Computed values

- EtSH adsorbed on bare β-Si3N4(0001), intact molecule, surface coverage 0.67 nm^-2: RPBE-D3//r2SCAN+rVV10 (remark: not checked against measurements; the surface is metastable, as it has a lower form; at best metastable, as a reacted form is lower in r2SCAN+rVV10) adsorption energy (negative if bound) -1.76 eV
- MeSH adsorbed on bare Ru(0001), intact molecule, surface coverage 0.99 nm^-2: RPBE (remark: the same calculation in r2SCAN+rVV10 missed its lab check; at best metastable, as a reacted form is lower in r2SCAN+rVV10) adsorption energy (negative if bound) -0.81 eV